AlAs (F-43m) with Ge replacing 3.12% of the Al atoms (6.8×10²⁰ cm⁻³) (neutral dopants in a periodic supercell, undoped r2SCAN lattice parameters, without SOC) was studied in LAK on r2SCAN geometries (remark: not checked against measurements), where its Ge contribution to the conduction band minimum equals 4.2 % and its difference in conduction band edge energy between spin channels (minority minus majority) equals 0.022 eV.